Calculated properties

With transition-state theory on r2SCAN+rVV10, we obtain for the reaction O-H* + Cu(hfac)(vtms) → O-Cu(vtms)* + Hhfac (first ligand exchange; vtms = vinyltrimethylsilane) on hydroxylated monoclinic HfO2(-111), with 2.3 terminal OH and 2.3 bridging OH per nm² (1.31 nm² cell) (remark: this method missed its lab check on barriers; a higher saddle may lie on the way; a lower path may exist; other bonds change too; the products lie above the transition state) a log10 of the rate constant of crossing the barrier in s⁻¹ (from the adsorbed state, 100 °C) of -13.0, a log10 of the rate constant of crossing the barrier in s⁻¹ (from the adsorbed state, 200 °C) of -7.4, a log10 of the rate constant of crossing the barrier in s⁻¹ (from the adsorbed state, 300 °C) of -3.7 and a log10 of the rate constant of crossing the barrier in s⁻¹ (from the adsorbed state, 400 °C) of -1.2.

Calculations on the etch step (*O)3SiF + HCl(g) → (*O)2SiClF + *OH (HCl breaking the Si-O back bond) on α-quartz SiO2(10-10) with 7.6 vicinal silanols per nm² (1.31 nm² supercell) with RPBE//r2SCAN+rVV10 (remark: r2SCAN+rVV10 missed its lab check on barriers) yield an activation barrier (from the adsorbed state) of 2.58 eV, a transition-state energy (relative to the separated reactants) of 2.48 eV and a reverse barrier of 1.90 eV.

Calculations on CH3CH2I* dissociation to CH2CH2I* + H* on CH2CHCHCH2/Ru(0001) with 2.0 CH2CHCHCH2 species/nm² (1.02 nm² surface supercell) with optB88-vdW//rev-vdW-DF2 (remark: not checked against measurements; an adsorbed state may be short-lived) yield a reaction energy (each species adsorbed separately) of 0.25 eV.

With DFT (PBEsol), we obtain for Re_5 on Si(111) terminated with 1 ML CH3, counted as one CH3 per top Si atom (lowest-energy structure found, unreacted with the surface) (remark: the same calculation in r2SCAN+rVV10 missed its lab check; may include a change of the surface itself; rests on an intact structure that is metastable against reacting with the surface) an energy to detach one atom as an isolated adatom of 6.16 eV.